Calculations on ZrSSe (P63mc) with PBE0 (remark: doubtful: it includes the strain energy of another functional's geometry) yield a relative energy vs. the P3m1 polymorph of 1.22 meV per atom.

With rSCAN, we obtain for ZnHfN2 (I41/amd) (remark: doubtful: it includes the strain energy of another functional's geometry) a relative energy vs. the P3m1 polymorph of 67.51 meV per atom.

With PET-OMat-S+D3(BJ) (machine-learned potential), we obtain for ordered ZnS0.5Se0.5 (P-4m2) a relative energy vs. the P3m1 polymorph of -5.92 meV per atom.

Calculations on Mg2SeTe (R3m) with r²SCAN yield a relative energy vs. the P3m1 polymorph of 3.82 meV per atom.

With LDA, we obtain for ordered MgS0.5Te0.5 (R3m) (remark: doubtful: it includes the strain energy of another functional's geometry) a relative energy vs. the P3m1 polymorph of 7.16 meV per atom.

Calculations on AgGaS2 (R3m) with vdW-DF3-opt1 yield a relative energy vs. the P3m1 polymorph of 38.43 meV per atom.

With PBEsol+D3, we obtain for ordered ZnSe0.5Te0.5 (R3m) a relative energy vs. the P3m1 polymorph of -3.43 meV per atom.

With PET-OMAD-S (machine-learned potential), we obtain for CuPt-ordered InGaAs2 (R3m) a relative energy vs. the P3m1 polymorph of -2.76 meV per atom.

With sX-LDA, we obtain for PdTeSe (Pmn21) (remark: doubtful: it includes the strain energy of another functional's geometry) a relative energy vs. the P3m1 polymorph of 6.67 meV per atom.